SnS (Cmc2_1, no. 36), ultrathin sheet, 1-layer slab | LDA | theoretical smallest direct gap 1.550 eV; vs measured: bulk SnS (α, orthorhombic): smallest direct gap = 1.3 eV
RuIrCu3Al5 (Cm) | HSE06 | formation energy from the elements -0.50 eV atom⁻¹
ZrB2 (P-3m1, no. 164), scandium dopant on a zirconium site, substituted fraction x = 1/18 | LDA | density of states within about 0.4 eV of the Fermi energy 0.081 states/eV per atom
L21 TaCo2Ga | WC | density of states within about 0.2 eV of the Fermi energy 0.422 states/eV per atom | mean carrier speed at the Fermi energy 2.948 10⁵ m/s | spin polarization near EF 10.78 % | maximum local spin moment 0.956 μ_B
Ca2VMnO7 (Cm, no. 8), neutral vacant oxygen site (site 2 of 5), 33-atom simulation cell | HISS | theoretical max. energy gap near EF 3.812 eV | theoretical E_LUMO − E_HOMO 3.812 eV | net spin magnetisation per cell 8 μ_B | maximum local spin moment 2.519 μ_B
Co5PdNi6 (Cmmm, no. 65) | r2SCAN | unit cell dimension a 3.494 angstrom | b-axis lattice constant 10.46 angstrom | lattice constant c 7.238 angstrom
CaAg2SnS4 (I-42m, no. 121) | SG4 | theoretical max. energy gap near EF 1.036 eV | theoretical E_LUMO − E_HOMO 1.036 eV
AgInTe2 (I-42d), Fe substituting for In, 1 in 10 | DD-r²SCANH | theoretical max. energy gap near EF 1.197 eV | theoretical E_LUMO − E_HOMO 1.197 eV | net spin magnetisation per cell 5 μ_B | maximum local spin moment 3.724 μ_B; vs measured: undoped AgInTe2 (chalcopyrite, I-42d): band gap = 0.95 eV (thermal gap at 0 K)
Ba3SrSn2Te6 (P1, no. 1) | HSE06 (remark: doubtful: the cells may differ in a second way, such as a distortion that only some of them made, so their differences needn't come from the stated change) | mean atomic volume 40.1 A^3/atom
Hf2Co3NiSi4 (P-4m2, no. 115), molybdenum dopant on a hafnium site, substituted fraction x = 1/8 | r2SCAN (remark: doubtful) | net spin magnetisation per cell 4.581 μ_B
AlNbO4 (F-43m, no. 216), neutral vacant aluminum site, 24-atom simulation cell | PBEsol | net spin magnetisation per cell 3 μ_B | maximum local spin moment 0.499 μ_B
Mg3Ir2CuIn3(10-10) surface (P-62m, no. 189), 19.8-Å-thick slab | r2SCAN | work function φ 4.16 eV